(0001)-oriented niobium digermanide surface in #180 by DFT-r2SCAN -> WF 4.3 eV
Zr5Sn3Se in P63/mcm, (11-22) surface by DFT-r2SCAN -> surface formation energy 1.3 J/m2
Ba15SnTe8O40 in P1 by G0W0 with spin-orbit coupling -> calculated energy band gap 4.6 eV
(001)-oriented Ti<sub>2</sub>NbPd surface in #123 by DFT-r2SCAN -> surface formation energy 1.9 J/m2
DyNiRh in #74 by DFT-r2SCAN (remark: 4f moments left out) -> magnetic moment per atom 0.0 μB per atom
LiGa3As2Te2 in P-4m2 by DFT-HSE06 -> calculated direct band gap 1.40 eV
(20-21)-oriented MgRhBi<sub>2</sub> surface in #164 by DFT-r2SCAN -> surface formation energy 0.7 J/m2
(010)-oriented Hg<sub>7</sub>In<sub>32</sub>IrSe<sub>24</sub> surface in #1 by r2SCAN+rVV10 -> surface formation energy 0.4 J/m2
CdBeSe2 in Pna21, neutral Cd vacancy, Cd-rich by r2SCAN+rVV10 -> energy of formation 3.8 eV
PbNi<sub>2</sub>F<sub>9</sub> in #150, face: (0 0 1) by r2SCAN, with faces that a learned potential relaxed and DFT didn't -> formation energy of a 5 nm nanoparticle from MLIP-relaxed slabs (no DFT relaxation) -1.983 eV per atom
Dy<sub>4</sub>Cd in #139 by DFT-r2SCAN -> V/N 29 Å³/atom
Pb<sub>4</sub>Sb<sub>3</sub> in #166 by r2SCAN+rVV10 -> shear modulus of elasticity 20 GPa, modulus of elasticity 51 GPa
AgZn2AlTe4 in I-42m by DFT-r2SCAN -> E<sub>form</sub> of the lowest-energy stoichiometric antisite pair 0.26 eV
MgZnS<sub>2</sub> in #115, S self-interstitial by the study of a defect (r2SCAN, against HSE06's band edges) -> ΔE<sub>f</sub> of the defect at midgap under optimal growth conditions for its formation 1.45 eV, interstitial E<sub>f</sub> at E<sub>F</sub> = E<sub>g</sub>/2 (elemental chemical potential) 1.45 eV
BaMgO<sub>2</sub> in #152 by an optimally tuned hybrid (PBE-based, with a spin-orbit correction) -> calculated E<sub>g</sub>^dir − E<sub>g</sub> (optimally tuned hybrid) 0.11 eV
(001)-oriented Hf<sub>4</sub>AgZn surface in #123 by DFT-r2SCAN (remark: on (001), next to Hf) -> E<sub>a</sub>(CH<sub>4</sub>(g) dissociative adsorption, r2SCAN) 1.092 eV, E<sub>FS</sub>(CH<sub>4</sub> dissociation, adjacent fragments, r²SCAN) -0.22 eV, r2SCAN TS energy for CH<sub>4</sub> dissociation relative to the gas-phase molecule and clean surface 1.09 eV
wallisite (TlPbCuAs₂S₅) by DFT-HSE06 -> calculated energy band gap 2.1 eV
SrSn3Se4 in Pm by r2SCAN+rVV10 -> formation energy from the elements -0.9 eV per atom
(100)-oriented Fe<sub>3</sub>Sn<sub>7</sub> surface in #229 by DFT-r2SCAN (remark: on (100), C next to Fe, O to Fe and Sn) -> E<sub>FS</sub>(CO<sub>2</sub> dissociation, adjacent fragments, r²SCAN) -0.79 eV
HfCuSi in #139 by DFT-r2SCAN -> v<sub>F</sub> (rms) 6.31 10⁵ m/s, unscreened plasma frequency along a 4.52 eV, ω<sub>p</sub> (E ∥ b) 4.52 eV, intraband plasma frequency for c-axis polarisation 4.18 eV
β-divanadium nitride in #162, dilute limit of Al doping by DFT-r2SCAN -> Al solution enthalpy 0.69 eV, ΔH<sub>sol</sub>(Al) at saturation 1.47 eV, Al solute misfit volume ΔV 0.7 Å³
Nb5Ge3B in P63/mcm, (10-10) surface by RPBE -> RPBE adsorption energy of O -1.534 eV
MgNb3Ru4 in Im-3m by DFT-r2SCAN -> bulk modulus B<sub>0</sub> 231 GPa
MgSnN2 in Pna21 by DFT-r2SCAN -> shear modulus of elasticity 67 GPa, modulus of elasticity 171 GPa